Simulation summary

| Crystal | Space group | Theory | Result |
|---|---|---|---|
| VCrCa₂O₆ | P2₁/c, no. 14 | r2SCAN | mean local plus induced spin moment per Cr atom 2.89 μB |
| Mn₃Fe₂SnP₆O₂₄ | P1, no. 1 | r2SCAN+U | elastic tensor component C11 210 GPa; elastic tensor component C12 108 GPa; elastic tensor component C13 98.6 GPa; elastic tensor component C22 216 GPa; elastic tensor component C23 103 GPa; elastic tensor component C33 207 GPa |
| ZnNi₄Nb | F4̄3m, no. 216 | r2SCAN | DOS at E_F 0.72 per eV per atom |
| MgAl2Te2Se2 | P1 | r2SCAN+rVV10 | effective mass of holes in a direction inclined at 23° to [011̄] 0.56 m0; effective mass of holes in a direction inclined at 25° to [111] 2.4 m0; effective mass of holes in a direction inclined at 15° to [11̄1̄] 2.8 m0 |